Simulation summary

Task: estimate the r²SCAN result for the Mo-W compound MoW₆ (C2/m).
Answer: shortest distance from W to its first shell of neighbours 2.742 Å and longest distance from W to its first shell of neighbours 2.750 Å

Q: What does r²SCAN give for BaSrZrTiO6 (F-43m) (+4.5% uniaxial strain along [001], other dimensions held)?
A: The electron effective mass is 0.70 m_e.

Q: What does GGA-PBE give for erbium iron carbide (ErFe₂C₂) (Fddd) (remark: 4f levels left out)?
A: The computed gap between filled and empty bands at the mesh's k-points, which can be wider than the band gap (0 if under 0.1 eV) is 0.00 eV.

Q: What does HSE give for MgHg₂Hf₃Ti₃Ag₃ (Cmm2) (+0.5% uniaxial strain parallel to [010])?
A: The density of states within about 0.4 eV of the Fermi level is 0.353 states/eV per atom.

Q: What does HLE17 give for strontium oxide (SrO₂) (Pnma) (+1.5% isotropic strain within the (010) plane) (remark: doubtful: the k-points may have missed a band edge, or a crossing of bands)?
A: The electron effective mass is 1.39 m_e.

Q: What does r2SCAN+rVV10 give for the Au-In-Sn-Bi compound AuIn₂SnBi (P3m1)?
A: The density of states within about 0.2 eV of the Fermi level is 0.455 states/eV per atom.

Q: What does HSE give for barium palladium sulfide (BaPdS₂) (Cmcm) (-2% isotropic strain within the (001) plane)?
A: The lattice constant a is 6.687 Å, the lattice constant b is 10.42 Å, the lattice constant c is 5.770 Å, the density is 5.086 g/cm³, the mean distance to the nearest neighbour is 2.538 Å and the shortest distance from Ba to its first shell of neighbours is 3.094 Å.

Task: estimate the GGA-PBEsol result for Mo₄Cr₃WMn₄Mg₄ (P-43m) (remark: doubtful).
Answer: formation energy 0.38 eV/atom